DFT results

r²SCAN+rVV10 gives the reaction O-H* + B(NMe2)3 → O-B(NMe2)2* + HNMe2 (first ligand exchange) on (101) face of α-cristobalite (SiO<sub>2</sub>) bearing 4.9 single silanols (≡Si–OH) per square nanometre (simulation cell of area 1.63 nm²) a TS bond length of the new H-N bond of 1.02 Å, a TS bond length of the new B-O bond of 2.19 Å, a TS bond length of the scissile O-H bond of 2.25 Å and a TS bond length of the scissile B-N bond of 1.60 Å.